First-principles data

When PtSi2 [Fm-3m] is calculated with TM, the DOS within ~0.4 eV of EF is 0.324 states/eV per atom. When Hf4AlC2Sb [P-6m2] is calculated with r²SCAN, the lattice parameter a is 3.325 angstrom and the unit-cell parameter c is 14.08 angstrom. When Sn substituting for Y in M'-YTaO4 [P2/c] (1 in 4) is calculated with r²SCAN, the substitution energy E_sub is 7.6 eV. When a P_Se center (site 7 of 8) in ordered Hf0.5Zr0.5SnSe4 [P3m1] (1 out of 32) is calculated with GGA-PBEsol, the calculated energy separation between the highest filled and lowest empty states is 0.000 eV.